Calculated properties

rMS-RPBEl run on Zr₂Te₅S [No. 6] (remark: doubtful: it includes the strain energy of another functional's geometry) finished: ZrS₃–ZrTe₃ mixing energy (P21/m endmembers as reference) = 22.10 meV/atom